Computed values

With r²SCAN, we obtain for BaCu4O5 in C2/m a density of 5.50 g/cc, an E_hull (compound itself excluded from the hull) of 30 meV per atom and an E_coh of 4.36 eV atom⁻¹. With r2SCAN+rVV10, we obtain for rhombohedral Sr2MnAuTe2F3 in R-3m a maximum atomic magnetic moment μ_max of 4.26 μB, a magnetisation μ0M of 0.00 T and an energy change from FM to the most stable non-FM ordering of -109 meV per magnetic atom. Calculations on rhombohedral Ba3B2Se6 in R-3c with r²SCAN yield a formation enthalpy of -1.42 eV atom⁻¹. With r2SCAN+rVV10, we obtain for monoclinic ScAlSiO5 in P21/c a formation enthalpy of -3.42 eV atom⁻¹.